amorphous SiO2 with 4.1 OH/nm², reaction OH* + Si(OH)(OtBu)3 → C12H27O4Si* + H2O (Si(OH)(OtBu)3 = tris(tert-butoxy)(hydroxy)silane), A = 1.45 nm² per cell by r²SCAN+rVV10 (remark: one patch of a glass that a learned potential made; the slab has a lower form) -> Bader charge of the reacting Si atom at the transition state 3.34 e, Bader charge of the reacting H atom at the transition state 0.63 e